Computed values

| compound | symmetry | case | method | remark | hole conductivity effective mass (directional harmonic mean) [m0] |
|---|---|---|---|---|---|
| KLaHfSnO₆ | P4/mmm | 2 + 2 superlattice | PBEsol | doubtful | 1.742 |
| ordered Ge₀.₅Sn₀.₂₅Si₀.₂₅O₂ | P1 | 2 + 2 superlattice | PBEsol | - | 3.718 |
| NaLiTe | P4/nmm | - | PBEsol | doubtful | 0.456 |